Task: estimate the r2SCAN+rVV10 result for the (111) facet of strontium ytterbium niobium oxide (Sr₂YbNbO₆) in P2₁/c.
Answer: surface energy σ 1.4 J/m²

Task: estimate the DFT-r2SCAN result for the (100) facet of technetium silicide (Tc₅Si₃) in I4/mcm.
Answer: surface energy σ 2.3 J/m²

Task: estimate the r2SCAN+rVV10 result for the (101) facet of La-Rh-Bi compound LaRhBi₂ in P4/nmm.
Answer: surface energy σ 0.8 J/m²

Q: What does DFT-r2SCAN give for the (111) facet of rhenium germanide (ReGe₂) in Pnma?
A: The surface energy σ is 1.1 J/m².

Task: estimate the DFT-r2SCAN result for the (010) facet of gallium aluminum antimonide (GaAl₄Sb₅) in Imm2.
Answer: surface energy σ 0.6 J/m²

Task: estimate the DFT-r2SCAN result for the (015) surface of TaMn2B4 in Immm.
Answer: surface energy σ 2.7 J/m²

Q: What does DFT-r2SCAN give for the (21-30) facet of Nb₅Ge₃C in P6₃/mcm?
A: The surface energy σ is 2.2 J/m².

Q: What does DFT-r2SCAN give for the (10-17) facet of neodymium gallium telluride (Nd₂GaTe) in R-3m?
A: The surface energy σ is 0.9 J/m².

Q: What does r2SCAN+rVV10 give for the (11-1) facet of zirconium tin oxide (ZrSnO₄) in P2/c?
A: The surface energy σ is 1.5 J/m².

Q: What does r2SCAN+rVV10 give for the (131) facet of scandium platinum silicide (ScPt₂Si) in Cmcm?
A: The surface energy σ is 2.0 J/m².

Q: What does DFT-r2SCAN give for the (010) surface of Y6Co2In in Immm?
A: The surface energy σ is 1.2 J/m².

Q: What does DFT-r2SCAN give for the (310) facet of scandium niobium carbide (ScNb₄C₄) in I4/m?
A: The surface energy σ is 2.0 J/m².

Task: estimate the DFT-r2SCAN result for the (001) surface of Sc5Sn in Cmmm.
Answer: surface energy σ 1.2 J/m²

Task: estimate the DFT-r2SCAN result for the (10-17) surface of Y2Hf2N3 in R-3m.
Answer: surface energy σ 1.3 J/m²

Q: What does DFT-r2SCAN give for the (120) facet of TlAg₇Cd₁₆Ga₈S₃₂ in Cm?
A: The surface energy σ is 0.4 J/m².

Task: estimate the r2SCAN+rVV10 result for the (111) facet of bismuth indium oxide (BiInO₄) in P2/c.
Answer: surface energy σ 1.2 J/m²

Q: What does DFT-r2SCAN give for the (101) facet of Ba₂CaSi₄B₂O₁₄ in I-42m?
A: The surface energy σ is 1.1 J/m².

Task: estimate the DFT-r2SCAN result for the (10-1) surface of CrSn7O16 in Immm.
Answer: surface energy σ 1.1 J/m²

Q: What does r2SCAN+rVV10 give for the (101) surface of BaHfS3 in Pnma (remark: may be polar)?
A: The surface energy σ is 0.8 J/m².

Q: What does DFT-r2SCAN give for the (11-20) facet of bismuth gold oxide (BiAuO₂) in P6₃/mmc?
A: The surface energy σ is 0.1 J/m².

Task: estimate the DFT-r2SCAN result for the (010) surface of YGa in Cmcm.
Answer: surface energy σ 0.8 J/m²

Task: estimate the DFT-r2SCAN result for the (112) facet of tetragonal zirconium trialuminide.
Answer: surface energy σ 1.7 J/m²

Q: What does DFT-r2SCAN give for the (001) facet of samarium niobium silicide (SmNbSi) in P4/nmm?
A: The surface energy σ is 0.8 J/m².

Q: What does DFT-r2SCAN give for the (110) surface of MgCdO2 in I-42d?
A: The surface energy σ is 1.2 J/m².

Task: estimate the r2SCAN+rVV10 result for the (100) facet of C₂ONSF in Pca2₁.
Answer: surface energy σ 0.1 J/m²

Task: estimate the DFT-r2SCAN result for the (02-21) facet of Mo-Ni compound Mo₆Ni₇ in R-3m.
Answer: surface energy σ 2.9 J/m²

Task: estimate the DFT-r2SCAN result for the (10-10) facet of gadolinium nickel boride (GdNi₄B) in P6/mmm.
Answer: surface energy σ 2.1 J/m²

Q: What does r2SCAN+rVV10 give for the (201) surface of HgIBr in Cmc21?
A: The surface energy σ is 0.2 J/m².

Q: What does DFT-r2SCAN give for the (001) facet of lithium nickel manganese oxide (LiNiMnO₄) in Imma (remark: may be polar)?
A: The surface energy σ is 1.3 J/m².

Q: What does r2SCAN+rVV10 give for the (11-1) facet of Na₂In₂GeSe₆ in Cc (remark: perhaps lowered by a distortion)?
A: The surface energy σ is 0.4 J/m².

Q: What does r2SCAN+rVV10 give for the (011) facet of strontium iridium oxide (Sr₃IrO₆) in P2₁/c?
A: The surface energy σ is 1.2 J/m².

Q: What does r2SCAN+rVV10 give for the (001) facet of sodium cadmium tin selenide (Na₂CdSnSe₄) in I-42m (remark: may be polar)?
A: The surface energy σ is 0.9 J/m².